- Hg2STe (P6_3mc, no. 186), neutral S-site vacancy (V_S), 32-atom simulation cell, with respect to the elemental phases: PET-OMat-S (machine-learned potential) energy of formation 0.7 eV
- orthorhombic CaCl2 (Pnnm, no. 58), (001) surface plane, 10.3 Å thick: DFT-r2SCAN surface energy 0.5 J/m^2
- NaCuCl2 (sodium copper chloride) (P3m1, no. 156), (11-20) surface plane, 6.1 Å thick: r2SCAN+D3(BJ) electron affinity (EA) 2.2 eV
- Mg4TeSe3 (P-43m, no. 215), Bi-on-Se substitution (Bi_Se), on 1 of 12 sublattice sites: DFT (LDA) theoretical max. energy gap near EF 0.856 eV, theoretical ε(lowest unoccupied) − ε(highest occupied) 0.000 eV
- CdMnSe2 (cadmium manganese selenide) (R3m, no. 160), (11-20) surface plane, 8.6 Å thick: PW91 (remark: doubtful: it includes the strain energy of another functional's geometry) surface energy 0.3 J/m^2
- Ge5SiN8 (I-4, no. 82), Bi-on-Ge substitution (Bi_Ge) (site 2 of 2), on 1 of 10 sublattice sites: DFT-r2SCAN theoretical max. energy gap near EF 0.392 eV, theoretical ε(lowest unoccupied) − ε(highest occupied) 0.000 eV
- AlN, (11-20) film, about 11 Å thick, with Sc for the outermost Al: DFT-PBE theoretical electronic band gap 2.0 eV
- MgTi2O4 (magnesium titanium oxide) (I4_1/amd, no. 141), neutral Ti-site vacancy (V_Ti), 28-atom simulation cell, with respect to the elemental phases: DFT-r2SCAN energy of formation 1.6 eV
- MgZnGe2O6 (R3, no. 146), neutral Mg-site vacancy (V_Mg), simulation box of 40 atoms: DFT-PBEsol net spin magnetic moment per cell 2 μB, maximum site-projected spin moment 0.152 μB
- Hf2ZrTiN4 (C2/m), (010) surface, 6.3 Å film: DFT-PBEsol surface energy 3.0 J/m^2
- MnAlGe (manganese aluminum germanide), (100)-oriented slab, around 10 angstroms thick, outermost manganese swapped out for iron: DFT-PBE electronic density of states near the Fermi level (within about 0.2 eV) 0.525 states/eV per atom, spin polarization near EF -18.74 %, maximum site-projected spin moment 2.272 μB
- InGaO3 (indium gallium oxide) (R32, no. 155): MACE-MPA-0 (machine-learned potential) formation energy per atom -1.8 eV per atom
- marcasite-type RuTe2, (010) surface plane, 16.0 Å thick: PET-OMat-S (machine-learned potential) surface energy 0.8 J/m^2
- HfTiN2 (hafnium titanium nitride) (P-3m1, no. 164): DFT-PBE formation energy per atom -1.4 eV per atom
- Ca3Ag3AsP2 (P-62m, no. 189): PET-MAD-S 1.6 (machine-learned potential) polycrystalline shear modulus in the Voigt-Reuss-Hill approximation 41.73 GPa, Hill-averaged Young's modulus 104.1 GPa, C11 119.6 GPa, C12 39.67 GPa, C13 43.42 GPa, C33 128.0 GPa
- C49 TiSi2, Ga-on-Si substitution (Ga_Si) (8-fold site), +1.5% equibiaxial strain parallel to (010), Ga doping level 6.25%: DFT (LDA) electronic density of states near the Fermi level (within about 0.4 eV) 0.295 states/eV per atom